DFT results

SrRh$_{6}$Sn$_{3}$As (space group P$\bar{6}$m2), $\mathrm{Sr_{i}}^{0}$, pure-element reservoirs, 33-atom supercell / r2SCAN (remark: doubtful) / ΔE$_{f}$ 4.80 eV
Hf$_{2}$MoGa$_{5}$ (space group I4/mmm), $\mathrm{v_{Ga}}^{0}$ (next to 6 Ga, 4 Hf and 2 Mo), pure-element reservoirs, 32-atom supercell / HSE06 (remark: doubtful: it includes the strain energy of another functional's geometry) / ΔE$_{f}$ 1.69 eV
Nb3Mn8Ir (space group P3m1), neutral Mn vacancy (site 2 of 4), 36-atom cell, from the pure elements / r2SCAN (remark: doubtful) / ΔE$_{f}$ -1.62 eV
Ti5Ru6Sb (space group Immm), neutral Ru vacancy (next to 6 Ru, 1 Sb and 7 Ti), 24-atom cell, from the pure elements / HSE06 (remark: doubtful: it includes the strain energy of another functional's geometry) / ΔE$_{f}$ 2.05 eV
scandium monotelluride (ScTe) (space group P4/nmm), $\mathrm{Te_{Sc}}^{0}$, Sc-rich limit, 32-atom supercell / PBEsol / ΔE$_{f}$ 4.14 eV
Y$_{4}$As$_{3}$Te (space group P6$_{3}$/mmc), $\mathrm{v_{As}}^{0}$ (site 2 of 2), pure-element reservoirs, 48-atom supercell / r2SCAN-L (remark: doubtful: it includes the strain energy of another functional's geometry) / ΔE$_{f}$ 4.32 eV
Cs$_{2}$Sb (space group Pnma), $\mathrm{v_{Cs}}^{0}$ (11-fold site), Cs-rich limit, 48-atom supercell / PBEsol / ΔE$_{f}$ 0.95 eV
Rb$_{2}$MnCl$_{5}$Br (space group I4mm), $\mathrm{Cl_{Br}}^{0}$, pure-element reservoirs, 36-atom supercell / LDA (remark: doubtful: it includes the strain energy of another functional's geometry) / ΔE$_{f}$ -0.23 eV
TlO3Cl (space group R3m), neutral Cl vacancy, 35-atom cell, from the pure elements / LDA (remark: doubtful: it includes the strain energy of another functional's geometry) / ΔE$_{f}$ 4.76 eV
IrAl$_{2}$O$_{6}$ (space group P4$_{2}$/mnm), $\mathrm{v_{O}}^{0}$ (site 2 of 2), pure-element reservoirs, 36-atom supercell / rMS-RPBEl (remark: doubtful: it includes the strain energy of another functional's geometry) / ΔE$_{f}$ 2.12 eV
PdNi$_{3}$In$_{6}$ (space group P3m1), $\mathrm{v_{In}}^{0}$ (site 4 of 6), pure-element reservoirs, 30-atom supercell / r2SCAN (remark: doubtful) / ΔE$_{f}$ 1.49 eV
YSc$_{2}$RhAl$_{3}$Si$_{2}$ (space group Amm2), $\mathrm{Al_{Y}}^{0}$, pure-element reservoirs, 36-atom supercell / PBEsol / ΔE$_{f}$ 2.24 eV
TaAu4 (space group C2/m), neutral H interstitial, 30-atom cell, Au-rich / HSE06 (remark: doubtful: it includes the strain energy of another functional's geometry) / ΔE$_{f}$ 0.86 eV
dicobalt nitride (Co$_{2}$N) (space group Pbcn), $\mathrm{Co_{N}}^{0}$, N-rich limit, 24-atom supercell / PET-OMat-S (machine-learned potential) / ΔE$_{f}$ 3.47 eV
Cs$_{4}$AuCuAs$_{2}$ (space group C2/m), $\mathrm{Cu_{Au}}^{0}$, pure-element reservoirs, 32-atom supercell / r2SCAN / ΔE$_{f}$ 0.79 eV
SrZnB2O5 (space group C2), neutral Zn interstitial, 27-atom cell, from the pure elements / r2SCAN / ΔE$_{f}$ 2.44 eV
SrPtH$_{4}$ (space group Immm), $\mathrm{v_{Pt}}^{0}$, pure-element reservoirs, 36-atom supercell / r2SCAN / ΔE$_{f}$ 3.48 eV
Ti$_{2}$NbPd$_{9}$ (space group P4/mmm), $\mathrm{v_{Nb}}^{0}$, pure-element reservoirs, 48-atom supercell / SevenNet-0 (machine-learned potential) / ΔE$_{f}$ 1.55 eV
InGaPAs (space group Pm), $\mathrm{v_{Ga}}^{0}$ (site 2 of 3), pure-element reservoirs, 24-atom supercell / LDA (remark: doubtful: it includes the strain energy of another functional's geometry) / ΔE$_{f}$ 3.23 eV
MnSb$_{4}$Se$_{7}$ (space group C2/m), $\mathrm{Cu_{i}}^{0}$, pure-element reservoirs, 36-atom supercell / HSE06 (remark: not the ground state; doubtful: it includes the strain energy of another functional's geometry) / ΔE$_{f}$ 0.60 eV
ScRhIn$_{5}$ (space group P4/mmm), $\mathrm{H_{i}}^{0}$, pure-element reservoirs, 28-atom supercell / r2SCAN / ΔE$_{f}$ 0.59 eV
Mg$_{3}$Cd$_{2}$Zn$_{2}$O$_{7}$ (space group Cm), $\mathrm{v_{Mg}}^{0}$ (site 1 of 3), pure-element reservoirs, 42-atom supercell / HSE06 (remark: doubtful: it includes the strain energy of another functional's geometry) / ΔE$_{f}$ 9.51 eV
Mg$_{2}$MnGaN$_{4}$ (space group Pmn2$_{1}$), $\mathrm{v_{N}}^{0}$ (site 2 of 3), pure-element reservoirs, 32-atom supercell / HSE06 (remark: doubtful: it includes the strain energy of another functional's geometry) / ΔE$_{f}$ 1.42 eV
YNi$_{2}$Zn$_{3}$ (space group P6/mmm), $\mathrm{Zn_{Y}}^{0}$, pure-element reservoirs, 36-atom supercell / r2SCAN+rVV10 / ΔE$_{f}$ 2.69 eV